formula, space group, case, method, remark, result
monoclinic zirconium dioxide, P2₁/c, "Ti replacing Zr (Ti_Zr), chemical potentials referenced to the elemental phases", rev-vdW-DF2 with HSE06 band edges, not checked against measurements, formation energy with Fermi level in mid gap 1.61 eV; most stable charge with Fermi level in mid gap 0.00 e
beta-gallium(III) oxide, C2/m, Ar at an interstitial site (Arᵢ), r2SCAN with HSE06 band edges, the carriers may be the host's own; a lower state may be missing; the guest may have taken a host atom's site, highest stable charge 2 e
O_i in amorphous InGaZnO₄ with a low mass density of 5.53 g/cm³, -, "at a site where it rests at charge 0 as a peroxide ion, with O bonded to Zn at 2.00 Å, In at 2.12 Å, Zn at 2.35 Å, In at 2.64 Å, and O bonded to In at 2.09 Å", DFT-HSE06, "a learned potential made the glass; not checked against measurements, and a related check on crystals missed; one site in one model", transition level above valence band (0/-2) 1.01 eV
180° polarization domain wall on (10-10) in wurtzite-structure Al₀.₈₃₃Sc₀.₀₈₃B₀.₀₈₃N, -, "zigzag IDB*, single disorder realization, 216 sites", r2SCAN+rVV10, -, mean bond length of Al (inside a domain) 1.892 Å; mean bond length of Sc (inside a domain) 2.087 Å; mean bond length of B (inside a domain) 1.602 Å; mean bond length of Al (at the wall) 1.889 Å; mean bond length of Sc (at the wall) 2.071 Å; mean bond length of B (at the wall) 1.565 Å
the aqueous oxidation of the Si-Si bond of Si(SiH3)F2-SiH3 (a cluster model of silicon) by Br2, -, "3 further explicit waters, etchant at 1 mol/L, one-step oxidation", ωB97M-V/SMD//B3LYP-D4, this method missed its lab check, "Gibbs energy of the reactant complex relative to the separated reactants (25 °C) 23.0 kJ/mol; Gibbs energy of the transition state relative to the separated reactants (Si-O forms, Si-Br forms, Si-Si breaks, Br-Br breaks and H transfer, 25 °C) 76.9 kJ/mol; Gibbs energy of the product complex relative to the separated reactants (25 °C) -327.2 kJ/mol"
Ni2Si, Pnma, stoichiometric crystal, PBEsol + transition-state theory with r2SCAN vibrations, the same calculation in r2SCAN missed its lab check on diffusion in compounds; a lower path may exist, Arrhenius activation energy at 300 °C of the net-transport (not tracer) diffusivity of Ni (along b) 1.93 eV; log10 of the net-transport (not tracer) diffusivity of Ni in cm²/s at 100 °C (along b) -28.3; log10 of the net-transport (not tracer) diffusivity of Ni in cm²/s at 300 °C (along b) -19.2; log10 of the net-transport (not tracer) diffusivity of Ni in cm²/s at 400 °C (along b) -16.7
"reaction of gaseous Ni(CH₂CHCH₂)₂ with 6 SiH₂Cl₂(g) to give solid NiSi₂, 4 SiHCl₃(g), 2 CH₃CHCH₂(g) and 3 H₂(g)", -, -, ωB97M(2) with measured sublimation enthalpies and rev-vdW-DF2's formation energy of the solid, the same calculation in ωB97M-V missed its lab check, reaction enthalpy at 298 K -2.08 eV
amorphous oxide of In and Ga in the atomic ratio 2:1, -, "O atom (bonded to 4 In; 2.94 Å from the defect) at an O vacancy holding two H (charge 0; as two H on metals; the missing O was bonded to 4 In; nearest metals In at 2.1 Å, In at 2.2 Å, In at 2.6 Å, In at 2.6 Å and In at 3.5 Å)", DFT-r2SCAN, not checked against measurements; a learned potential made the glass; with the core hole its sign may differ, initial-state O 1s binding-energy shift (relative to its element's mean in the defect-free film) 0.01 eV; initial-state O 1s binding-energy shift (relative to the same atom without the defect) 0.22 eV
gas-phase dissociative ionization e⁻ + Ru(CO)(PMe3) → Ru(PMe3)⁺ + CO + 2 e⁻, -, -, ωB97M-V//ωB97X-D3(BJ), not checked against measurements; far from the other functionals; a ground state's spin is unsure, thermochemical threshold energy at 0 K 7.50 eV
"B at the Mo/TiN coincidence phase boundary, (110) plane of Mo against the Ti-terminated (111) plane of TiN", -, "interfacial solute density of one atom per 0.98 nm², 14:13 surface cells in coincidence at 0.8°, TiN side strained by 0.2% and -2.7%", DFT-PBEsol, "the same calculation in r2SCAN missed its lab check; an idealized interface, with no sites tried inside the TiN", Rice-Wang change in the work of separation per solute atom (negative if embrittling) (solute on the Mo fracture surface) 0.24 eV
"polar orthorhombic (Pca21) ZrO₂ with 12.5% Ce on the cation sites, the dopants filling adjacent cation planes in turn, normal to the b axis", -, "zero stress, Zr₂₈Ce₄O₆₄ supercell, lowest-energy unconstrained polarization switching path found for 32 formula units", HSE06 on r2SCAN+rVV10 geometries, -, calculated band gap (at the transition state) 3.93 eV
transition state of the gas-phase silylation Mo(CH2CHCH2)Cp(CO)2 + SiH4 → Mo(SiH3)Cp(CO)2 + CH3CHCH2, -, singlet pathway, ωB97X-D3(BJ), -, Mo-C distance (breaking bond) 2.38 Å; Mo-C Mayer bond order (breaking bond) 0.75; H-Si distance (breaking bond) 1.79 Å; H-Si Mayer bond order (breaking bond) 0.35; Mo-Si distance (forming bond) 2.58 Å; Mo-Si Mayer bond order (forming bond) 0.64
amorphous SiO₂ surface with an OH density of 4.1 nm⁻², -, "reaction O-H* + Hf(NMe2)4 → O-Hf(NMe2)3* + HNMe2 (Hf(NMe2)4 = tetrakis(dimethylamido)hafnium) at a full inhibitor layer of 1,3-diisopropylimidazol-2-ylidene (bound by IiPr + H* → C9H17N2*; 0.7 per nm²), surface cell area 1.45 nm², p = 10 Pa", transition-state theory on HSE06-D3(BJ)//r2SCAN+rVV10, "not checked against measurements; from a constrained structure, not a true saddle; one patch of a glass that a learned potential made; the slab has a lower form; with estimated vibrations", "log10 of the net rate per site in s⁻¹, ignoring competing reactions (150 °C) 4.1; log10 of the net rate per site in s⁻¹, ignoring competing reactions (250 °C) 4.1; log10 of the net rate per site in s⁻¹, ignoring competing reactions (350 °C) 3.4"
cyclo[C(CH₂CH₃)CH₂CH₂CHCHCH]* → cyclo[C(CH₂CH₃)CH₂CHCHCHCH]* + H* on Ru(10-15), -, -, rev-vdW-DF2, -, C-H distance in the transition state (breaking bond) 1.44 Å; magnitude of the transition state's imaginary frequency (rigid slab) 626 cm-1; net Bader charge on the adsorbate in the transition state -0.27 e; zero-point correction to the forward barrier -0.14 eV
aqueous cleavage of the P-O bond of [PH(O)2-OCH2CH3]⁻ by acid hydrolysis with H3O⁺, -, "direct mechanism with no adduct intermediate, 3 additional explicit waters, etchant concentration 1 mol/L", ωB97M-V/C-PCM//B3LYP-D4, this method missed its lab check, "Gibbs energy of the reactant complex relative to the separated reactants (25 °C) -14.6 kJ/mol; Gibbs energy of the transition state relative to the separated reactants (P-O forms, P-O breaks and 2 H transfers, 25 °C) 85.6 kJ/mol; Gibbs energy of the product complex relative to the separated reactants (25 °C) -40.9 kJ/mol"
the gas-phase dissociative ionization e⁻ + WOBr2 → WBr2 + O⁺ + 2 e⁻, -, -, PBE0-D3(BJ)//ωB97X-D3(BJ), not checked against measurements; a ground state's spin is unsure, thermochemical threshold energy at 0 K 21.31 eV